Calculated properties

Within rev-vdW-DF2, Cu(CF3C(O)CC(CF3)O)(hfac) adsorbed on Al/Cu-terminated θ-CuAl2(101) (hfac: hexafluoroacetylacetonate) (remark: the surface itself rearranges) is found to have a shortest bond from adsorbate Cu to surface Al of 2.37 Å, a shortest bond from adsorbate Cu to surface Cu of 2.39 Å, a shortest bond from adsorbate O to surface Al of 1.78 Å, a shortest bond from adsorbate C to surface Al of 2.04 Å, a longest O-C bond length within the adsorbate of 1.34 Å and a longest C-C bond length within the adsorbate of 1.55 Å.